Computed values

Within r²SCAN, Li2Cd5O5 (013) (Amm2) is found to have a surface formation energy of 0.84 J/m^2.
Mn3Co4Al (112) (I4/mmm) was studied in r²SCAN, where its surface formation energy equals 2.32 J/m^2.
Within r²SCAN, the (10-1) surface of NaGd2Te3 (C2/m) is found to have a surface formation energy of 0.36 J/m^2.
Within r²SCAN, CuHg2BSe4 (103) (I-4) is found to have a surface formation energy of 0.32 J/m^2.
Within r2SCAN+rVV10, CsAs2Te4 (012) (P1) is found to have a surface formation energy of 0.25 J/m^2.
Within r²SCAN, kesterite Ag2ZnSiS4 (101) is found to have a surface formation energy of 0.43 J/m^2.
Within r²SCAN, Hf2SnC MAX phase (10-10) (P6_3/mmc) is found to have a surface formation energy of 1.67 J/m^2.
Within r²SCAN, SmYCo4 (111) (F-43m) is found to have a surface formation energy of 1.27 J/m^2.
Within r²SCAN, TaNb2Mo2 (001) (Cmcm) is found to have a surface formation energy of 2.67 J/m^2.
Within r2SCAN+rVV10, γ-In2Se3 (0001) (P6_1) (remark: perhaps lowered by a distortion) is found to have a surface formation energy of 0.37 J/m^2.
Within r²SCAN, Zr2TlC MAX phase (10-11) is found to have a surface formation energy of 1.83 J/m^2.
YWN2 (110) (Pnma) was studied in r2SCAN+rVV10, where its surface formation energy equals 2.52 J/m^2.
Within r²SCAN, Ti5Ru3 (110) (P4/mmm) is found to have a surface formation energy of 2.38 J/m^2.
MgBeSn2As4 (110) (I-4) was studied in r2SCAN+rVV10, where its surface formation energy equals 0.84 J/m^2.
Sc2MgO (0001) (P6_3/mmc) was studied in r²SCAN, where its surface formation energy equals 1.18 J/m^2.
Within r²SCAN, the (001) surface of CuGa2AsTe2 (I-4m2) is found to have a surface formation energy of 0.40 J/m^2.
Th2Zn17-type Y2Co17 (01-12) was studied in r²SCAN, where its surface formation energy equals 2.22 J/m^2.
Within r²SCAN, Sr4CaO5 (001) (I4/m) is found to have a surface formation energy of 0.63 J/m^2.
Within r²SCAN, AlZr3N2 (10-11) (P6_3/mmc) is found to have a surface formation energy of 1.83 J/m^2.
CrSbO4 (310) (I4_1md) was studied in r²SCAN (remark: may be polar), where its surface formation energy equals 1.66 J/m^2.
Within r²SCAN, LuP3O9 (111) (Cc) is found to have a surface formation energy of 0.91 J/m^2.
Within r²SCAN, the (011) surface of Ti3Mo3B4 (Amm2) is found to have a surface formation energy of 3.33 J/m^2.
Ra3TiTa4O15 (110) (Pc) was studied in r²SCAN, where its surface formation energy equals 0.92 J/m^2.
The (321) surface of Fe8Si (I4/mmm) was studied in r²SCAN, where its surface formation energy equals 2.44 J/m^2.